Simulation summary

amorphous InGaZnO4 with 6.9 OH per nm², band of the Ga-O stretch of O bonded to Ga and Hf (mixed with the Hf-O stretch of O bonded to Ga and Hf; one mode per cell) at the reacting site after the step O-H* + HfCl4 → O-HfCl3* + HCl, 1.2 nm² cell; rev-vdW-DF2 (remark: not checked against measurements; one small patch, and a learned potential made the glass; the product may have lower forms); surface-normal component of the infrared intensity per cell 0.3 km/mol
β-Si3N4(0001) with 6.0 NH2/nm² and 6.0 NH/nm², band of the symmetric N-C stretch of CH3 bonded to N (one mode per cell) at the reacting site after the step N-Hf(NH2)(NMe2)2* + NH3 → N-Hf(NH2)2(NMe2)* + HNMe2 (earlier: Hf(NMe2)4 binds at N-H and loses NMe2 as HNMe2, then NH3 replaces the grafted group's NMe2 with NH2, releasing HNMe2), 1.5 nm² surface cell; DFT (PBEsol) (remark: not checked against measurements; another conformer than in r2SCAN+rVV10; the product may have lower forms); surface-normal component of the infrared intensity per cell 5.0 km/mol
Si(111), with one OH on each top Si atom, band of the O-H stretch of OH bonded to Si (5 modes per cell) at the reacting site before the step O-H* + MoO2Cl2 → O-MoO2Cl* + HCl, 1.2 nm² cell; DFT (PBEsol) (remark: not checked against measurements; an idealized termination; rough, from few k-points); sum of the two in-plane components of the infrared intensity per cell 310 km/mol
OH-terminated α-cristobalite SiO2(101) with 4.9 single Si-OH groups per nm², band of the Si-O stretch of OH bonded to Al and Si (one mode per cell) at the reacting site after the step O-SiMe3* + Al2Me6 → O-Al2Me5* + SiMe4 (earlier: SiMe3(NMe2) binds at O-H and loses NMe2 as HNMe2), 1.6 nm² surface cell; rev-vdW-DF2 (remark: not checked against measurements; the product may have lower forms); surface-normal component of the infrared intensity per cell 41 km/mol
(0001)-oriented α-Al2O3 with a hydroxylated surface (15.3 bridging OH sites/nm²), band of the Hf-O stretch of O bonded to two Al and Hf (mixed with the Al-O stretch of O bonded to two Al and Hf; one mode per cell) at the reacting site before the step O-HfCl3* + H2O → O-HfCl2(OH)* + HCl (earlier: HfCl4 binds at O-H and loses Cl as HCl), 1.4 nm² surface cell; rev-vdW-DF2 (remark: not checked against measurements); surface-normal component of the infrared intensity per cell 120 km/mol